First-principles data

When a neutral Ag vacancy in alpha′-Ag3In (space group Pm-3m) (32-atom cell) is calculated with GGA-PBEsol, the mean outward displacement of first-shell atoms from the defect site is -0.039 angstrom and the largest displacement of a host atom is 0.100 angstrom.
We ran GGA-PBEsol on neutral V_P (site 3 of 5) in monoclinic Al6P5As (space group Pm) (periodic cell with 24 atoms) and found that its mean outward displacement of first-shell atoms from the defect site is -0.138 angstrom and its largest displacement of a host atom is 0.446 angstrom.
When neutral C_Si (site 3 of 3) in trigonal SnSiC2 (space group P3m1) (periodic cell with 36 atoms) is calculated with GGA-PBEsol, the mean outward displacement of first-shell atoms from the defect site is -0.235 angstrom and the largest displacement of a host atom is 0.254 angstrom.
We ran GGA-PBE on neutral V_Te in rhombohedral In2CTe (space group R3m) (periodic cell with 28 atoms) and found that its mean outward displacement of first-shell atoms from the defect site is -0.221 angstrom and its largest displacement of a host atom is 0.436 angstrom.
We ran GGA-PBEsol on neutral V_O (site 3 of 3) in tetragonal BaSrNb2O6 (space group P4/mmm) (periodic cell with 30 atoms) and found that its mean outward displacement of first-shell atoms from the defect site is 0.006 angstrom and its largest displacement of a host atom is 0.053 angstrom.
When neutral V_Au (site 2 of 3) in monoclinic AgCuAu3Sn3 (space group Pm) (periodic cell with 32 atoms) is calculated with GGA-PBE, the mean outward displacement of first-shell atoms from the defect site is -0.163 angstrom and the largest displacement of a host atom is 0.224 angstrom.
When neutral Se_Ge in triclinic Sn2GeSSe5 (space group P1) (periodic cell with 36 atoms) is calculated with PBE+D3(BJ), the mean outward displacement of first-shell atoms from the defect site is 0.076 angstrom and the largest displacement of a host atom is 0.100 angstrom.
When a neutral Ti vacancy (site 1 of 3) in HfTiN2 (space group C2) (36-atom cell) is calculated with GGA-PBEsol, the mean outward displacement of first-shell atoms from the defect site is 0.083 angstrom and the largest displacement of a host atom is 0.096 angstrom.
We ran r²SCAN on neutral V_Zn (site 2 of 3) in rhombohedral Cd2Zn3S3Te2 (space group R3m) (periodic cell with 30 atoms) and found that its mean outward displacement of first-shell atoms from the defect site is 0.151 angstrom and its largest displacement of a host atom is 0.282 angstrom.
We ran GGA-PBE on a neutral Si vacancy in Ge3Si3N8 (space group P-6) (28-atom cell) and found that its mean outward displacement of first-shell atoms from the defect site is 0.126 angstrom and its largest displacement of a host atom is 0.252 angstrom.
When neutral V_Te in trigonal CdZnSeTe (space group P3m1) (periodic cell with 36 atoms) is calculated with GGA-PBEsol, the mean outward displacement of first-shell atoms from the defect site is -0.149 angstrom and the largest displacement of a host atom is 1.149 angstrom.
We ran GGA-PBEsol on a neutral Se vacancy (site 3 of 3) in Cd6Se5Te (space group R3) (24-atom cell) and found that its mean outward displacement of first-shell atoms from the defect site is -0.335 angstrom and its largest displacement of a host atom is 0.727 angstrom.
When neutral V_O (next to 2 Ti and 1 Zr) in orthorhombic HfZrTi2O8 (space group C222) (periodic cell with 36 atoms) is calculated with GGA-PBEsol, the mean outward displacement of first-shell atoms from the defect site is 0.180 angstrom and the largest displacement of a host atom is 0.215 angstrom.
When a neutral Mg-on-Zn antisite in MgZnGe2O6 (space group R3) (40-atom cell) is calculated with GGA-PBEsol, the mean outward displacement of first-shell atoms from the defect site is -0.015 angstrom and the largest displacement of a host atom is 0.023 angstrom.
When neutral V_W (next to 3 S and 3 Se) in trigonal W2SSeTe2 (space group P3m1) (periodic cell with 24 atoms) is calculated with r2SCAN+rVV10, the mean outward displacement of first-shell atoms from the defect site is 0.053 angstrom and the largest displacement of a host atom is 0.144 angstrom.
When neutral Sc_Y in orthorhombic YSc2N3 (space group Pmmm) (periodic cell with 24 atoms) is calculated with GGA-PBEsol, the mean outward displacement of first-shell atoms from the defect site is -0.063 angstrom and the largest displacement of a host atom is 0.068 angstrom.